| compound | space group | method | formation energy [eV per atom] | experimental value |
|---|---|---|---|---|
| Mg7Sr2P | P-3, no. 147 | r2SCAN | -0.3 | - |
| WTaKO6 | R3m, no. 160 | r2SCAN | -2.6 | - |
| Al2HgO4 | Fd-3m, no. 227 | r2SCAN+rVV10 | -2.4 | - |
| Lu2GeI2 | R-3m, no. 166 | vdW-DF3-opt2 | -1.2 | - |
| Ba4Ra2O | C222, no. 21 | PBEsol | -0.7 | - |
| Sn2Cs2O3 | Pmmn, no. 59 | r2SCAN | -1.6 | - |
| Co2B (dicobalt boride) | I4/mcm, no. 140 | r2SCAN+rVV10 | -0.2 | - |
| Cd4P5I | I-4 | r2SCAN | -0.2 | - |
| Cs2Te | Pnma | r2SCAN | -1.2 | formation enthalpy = -361.42 kJ/mol (solution calorimetry) |
| MgIrB | P6222 | r2SCAN | -0.4 | - |
| YBiSb2O8 | C2 | r2SCAN | -2.0 | - |
| SnNb2Sb3 | Fmm2, no. 42 | PBE | -0.2 | - |
| HgAsO3 | P-31m, no. 162 | r2SCAN+rVV10 | -1.1 | - |
| Li3MnCuAs2 | Pmm2 | r2SCAN | -0.6 | - |
| PdCs2S2 | Immm, no. 71 | r2SCAN+rVV10 | -1.1 | - |
| AlSnO4B | Pnma, no. 62 | r2SCAN+rVV10 | -2.6 | - |